Task: estimate the r2SCAN+rVV10 result for rhombohedral RbTlAg2Cl6 in #146.
Answer: occupation n_4p per Rb atom 6.0, centre of gravity of the occupied Rb 4p states with respect to the top of the valence band -9.82 eV, occupation n_6s per Tl atom 1.1, centre of gravity of the occupied Tl 6s states with respect to the top of the valence band -6.89 eV, occupation n_6p per Tl atom 1.3 and occupation n_4d per Ag atom 9.9

Task: estimate the DFT-r2SCAN result for tetragonal Pd7InSi2 in #139.
Answer: occupation n_3p per Si atom 2.7 and occupied Si 3p band centre relative to EF -4.59 eV

Task: estimate the DFT-r2SCAN result for TiGe2 in Cmcm.
Answer: occupation n_3d per Ti atom 3.1, occupied Ti 3d band centre relative to EF -2.29 eV, occupation n_4s per Ge atom 1.4, occupied Ge 4s band centre relative to EF -9.23 eV, occupation n_4p per Ge atom 2.8 and occupied Ge 4p band centre relative to EF -4.25 eV

Task: estimate the DFT-r2SCAN result for Hf3TiN4 in Pm-3m.
Answer: occupation n_5d per Hf atom 2.4, occupied Hf 5d band centre relative to EF -4.90 eV, occupation n_3d per Ti atom 2.6, occupied Ti 3d band centre relative to EF -3.24 eV, occupation n_2p per N atom 4.2 and occupied N 2p band centre relative to EF -5.74 eV

Q: What does DFT-r2SCAN give for orthorhombic BaPtIn4 in #63?
A: The occupation n_5p per In atom is 2.1 and the occupied In 5p band centre relative to EF is -2.80 eV.

Task: estimate the DFT-r2SCAN result for tetragonal La2Ni3AuGa4 in #115.
Answer: occupation n_5d per La atom 2.2, occupied La 5d band centre relative to EF -2.52 eV, occupation n_4f per La atom 0.2, occupied La 4f band centre relative to EF -1.62 eV, occupation n_3d per Ni atom 8.9 and occupied Ni 3d band centre relative to EF -1.68 eV

Task: estimate the DFT-r2SCAN result for rhombohedral Co3RuS8 in #148.
Answer: occupation n_3d per Co atom 7.7, occupied Co 3d band centre relative to EF -2.03 eV, occupation n_4d per Ru atom 7.0, occupied Ru 4d band centre relative to EF -2.81 eV, occupation n_3p per S atom 4.3 and occupied S 3p band centre relative to EF -5.24 eV

Q: What does DFT-r2SCAN give for tetragonal PdAl4Si in #141?
A: The occupation n_4d per Pd atom is 9.3, the occupied Pd 4d band centre relative to EF is -4.88 eV, the occupation n_3p per Al atom is 2.0, the occupied Al 3p band centre relative to EF is -4.22 eV, the occupation n_3p per Si atom is 3.2 and the occupied Si 3p band centre relative to EF is -4.30 eV.

Task: estimate the DFT-r2SCAN result for orthorhombic Mn3Co2RuAs3 in #38.
Answer: occupation n_4s per As atom 1.6, occupied As 4s band centre relative to EF -12.84 eV, occupation n_4p per As atom 3.9 and occupied As 4p band centre relative to EF -5.23 eV

Q: What does r2SCAN+U give for double perovskite Pr2CoTiO6?
A: The occupation n_2p per O atom is 5.0 and the centre of gravity of the occupied O 2p states with respect to the top of the valence band is -2.77 eV.

Task: estimate the r2SCAN+rVV10 result for Tl2Np2ZrSe6 in C2/m.
Answer: occupation n_4d per Zr atom 2.6, occupation n_4p per Se atom 4.5 and centre of gravity of the occupied Se 4p states with respect to the top of the valence band -3.11 eV

Task: estimate the DFT-r2SCAN result for tetragonal LaY3Pd12 in #123.
Answer: occupation n_5d per La atom 2.2, occupied La 5d band centre relative to EF -2.97 eV, occupation n_4f per La atom 0.3, occupied La 4f band centre relative to EF -2.44 eV, occupation n_4d per Y atom 1.9 and occupied Y 4d band centre relative to EF -2.78 eV